When C8H24Cl2N4 [P21/c] is calculated with r2SCAN+rVV10, the 46 component of the elastic stiffness tensor in Voigt notation is -2.0 GPa. We ran r2SCAN+U on MgMn4O4F6 [P1] and found that its 11 component of the elastic stiffness tensor in Voigt notation is 172 GPa, its 12 component of the elastic stiffness tensor in Voigt notation is 74.5 GPa, its 13 component of the elastic stiffness tensor in Voigt notation is 63.3 GPa, its 22 component of the elastic stiffness tensor in Voigt notation is 111 GPa, its 23 component of the elastic stiffness tensor in Voigt notation is 70.2 GPa and its 33 component of the elastic stiffness tensor in Voigt notation is 193 GPa. When orthorhombic BaSr3Ge2 [#26] is calculated with r2SCAN, the 44 component of the elastic stiffness tensor in Voigt notation is 16.3 GPa, the 55 component of the elastic stiffness tensor in Voigt notation is 23.4 GPa and the 66 component of the elastic stiffness tensor in Voigt notation is 16.0 GPa. When monoclinic FeNi5 [#12] is calculated with r2SCAN, the 44 component of the elastic stiffness tensor in Voigt notation is 61.3 GPa, the 55 component of the elastic stiffness tensor in Voigt notation is 133 GPa, the 66 component of the elastic stiffness tensor in Voigt notation is 135 GPa, the 15 component of the elastic stiffness tensor in Voigt notation is -33.8 GPa, the 25 component of the elastic stiffness tensor in Voigt notation is 21.4 GPa and the 35 component of the elastic stiffness tensor in Voigt notation is 15.9 GPa. We ran r2SCAN+rVV10 on monoclinic Ag2Sn2Te3 [#14] and found that its 11 component of the elastic stiffness tensor in Voigt notation is 57.7 GPa, its 12 component of the elastic stiffness tensor in Voigt notation is 23.5 GPa, its 13 component of the elastic stiffness tensor in Voigt notation is 18.8 GPa, its 22 component of the elastic stiffness tensor in Voigt notation is 71.6 GPa, its 23 component of the elastic stiffness tensor in Voigt notation is 44.5 GPa and its 33 component of the elastic stiffness tensor in Voigt notation is 41.6 GPa. We ran r2SCAN on Sc3Fe [Cmcm] and found that its 11 component of the elastic stiffness tensor in Voigt notation is 110 GPa, its 12 component of the elastic stiffness tensor in Voigt notation is 47.3 GPa, its 13 component of the elastic stiffness tensor in Voigt notation is 35.4 GPa, its 22 component of the elastic stiffness tensor in Voigt notation is 90.7 GPa, its 23 component of the elastic stiffness tensor in Voigt notation is 34.6 GPa and its 33 component of the elastic stiffness tensor in Voigt notation is 116 GPa. We ran r2SCAN on C-type RhP3O9 [Cc] and found that its 46 component of the elastic stiffness tensor in Voigt notation is 10.9 GPa. When triclinic C30H30Dy2N2O16 [#2] is calculated with r2SCAN+rVV10, the 11 component of the elastic stiffness tensor in Voigt notation is 51.3 GPa, the 12 component of the elastic stiffness tensor in Voigt notation is 25.0 GPa, the 13 component of the elastic stiffness tensor in Voigt notation is 28.2 GPa, the 22 component of the elastic stiffness tensor in Voigt notation is 62.9 GPa, the 23 component of the elastic stiffness tensor in Voigt notation is 15.2 GPa and the 33 component of the elastic stiffness tensor in Voigt notation is 26.5 GPa. When RhTiTe4 [C2/m] is calculated with r2SCAN+rVV10, the 11 component of the elastic stiffness tensor in Voigt notation is 33.5 GPa, the 12 component of the elastic stiffness tensor in Voigt notation is 19.0 GPa, the 13 component of the elastic stiffness tensor in Voigt notation is 16.6 GPa, the 22 component of the elastic stiffness tensor in Voigt notation is 88.2 GPa, the 23 component of the elastic stiffness tensor in Voigt notation is 18.4 GPa and the 33 component of the elastic stiffness tensor in Voigt notation is 73.3 GPa. When orthorhombic Sr3Ru2Sn7 [#65] is calculated with r2SCAN, the 44 component of the elastic stiffness tensor in Voigt notation is 13.5 GPa, the 55 component of the elastic stiffness tensor in Voigt notation is 27.0 GPa and the 66 component of the elastic stiffness tensor in Voigt notation is 20.3 GPa. When Na2Ga2GeS6 [Fdd2] is calculated with r2SCAN, the 44 component of the elastic stiffness tensor in Voigt notation is 2.7 GPa, the 55 component of the elastic stiffness tensor in Voigt notation is 17.3 GPa and the 66 component of the elastic stiffness tensor in Voigt notation is 12.3 GPa. When triclinic KInAs2O7 [#2] is calculated with r2SCAN, the 45 component of the elastic stiffness tensor in Voigt notation is -0.4 GPa, the 46 component of the elastic stiffness tensor in Voigt notation is 0.7 GPa and the 56 component of the elastic stiffness tensor in Voigt notation is 0.5 GPa. When monoclinic Ca2Mg3Au2 [#12] is calculated with r2SCAN, the 11 component of the elastic stiffness tensor in Voigt notation is 68.4 GPa, the 12 component of the elastic stiffness tensor in Voigt notation is 41.0 GPa, the 13 component of the elastic stiffness tensor in Voigt notation is 27.4 GPa, the 22 component of the elastic stiffness tensor in Voigt notation is 78.4 GPa, the 23 component of the elastic stiffness tensor in Voigt notation is 43.1 GPa and the 33 component of the elastic stiffness tensor in Voigt notation is 79.5 GPa. When monoclinic Sr2Rh2P [#15] is calculated with r2SCAN, the 44 component of the elastic stiffness tensor in Voigt notation is 28.2 GPa, the 55 component of the elastic stiffness tensor in Voigt notation is 43.0 GPa, the 66 component of the elastic stiffness tensor in Voigt notation is 22.4 GPa, the 15 component of the elastic stiffness tensor in Voigt notation is -9.3 GPa, the 25 component of the elastic stiffness tensor in Voigt notation is 8.7 GPa and the 35 component of the elastic stiffness tensor in Voigt notation is -17.8 GPa. We ran r2SCAN+rVV10 on PdO2 [Cmce] (remark: elastically unstable) and found that its 11 component of the elastic stiffness tensor in Voigt notation is 335 GPa, its 12 component of the elastic stiffness tensor in Voigt notation is 91.7 GPa, its 13 component of the elastic stiffness tensor in Voigt notation is 43.6 GPa, its 22 component of the elastic stiffness tensor in Voigt notation is 311 GPa, its 23 component of the elastic stiffness tensor in Voigt notation is 20.3 GPa and its 33 component of the elastic stiffness tensor in Voigt notation is 51.0 GPa. When monoclinic Ca3CuZn3 [#12] is calculated with r2SCAN, the 46 component of the elastic stiffness tensor in Voigt notation is 2.1 GPa.